First-principles data

[DFT (PBE)] Ge1 Si2 (Cm), neutral Si-on-Ge antisite defect (site 3 of 4), Ge-rich environment, 36 atoms per supercell: defect formation energy = -0.13 eV
[SCAN] α-Ga₄GeO₈, neutral Ge-on-Ga antisite defect (4-fold site), 26-atom cell, μi = μi(pure element) (remark: doubtful: it includes the strain energy of another functional's geometry): defect formation energy = 2.23 eV
[PET-OMat-S (machine-learned potential)] ordered In₀.₅Al₀.₂₅Ga₀.₂₅N (Pm), neutral Al-on-In antisite defect (site 2 of 2), 32-atom cell, μi = μi(pure element): defect formation energy = -3.00 eV
[TPSS] ordered Sn₀.₁₂₅Si₀.₃₇₅Ge₀.₅ (P1), neutral Li in an interstitial position, 32-atom cell, μi = μi(pure element) (remark: doubtful: it includes the strain energy of another functional's geometry): defect formation energy = 0.06 eV
[vdW-DF] alpha′-Ag3In (Pm-3m), neutral O interstitial, 32-atom cell, In-rich (remark: doubtful: it includes the strain energy of another functional's geometry): defect formation energy = -0.47 eV
[SevenNet-l3i5 (machine-learned potential)] Ca3Ag3AsP2 (P3), neutral P vacancy (next to 6 Ag and 3 Ca), 27-atom cell, from the pure elements: defect formation energy = 1.39 eV
[r2SCAN+rVV10] Mo1 N2 Ti1 (P6̄m2), neutral Ti-on-Mo antisite defect, 36-atom cell, μi = μi(pure element) (remark: doubtful: it includes the strain energy of another functional's geometry): defect formation energy = -2.54 eV
[DFT-LDA] Mo1 S4 Sn1 (P6̄m2), neutral Mo vacancy defect, (0001) biaxial strain ε = +2.4%, 24-atom cell, relative to the pure elements (remark: doubtful): defect formation energy = 5.24 eV